Zr₃₆Ge₁₇BiN₁₈ in P6̄m2 / DFT (r2SCAN) / bulk modulus 165 GPa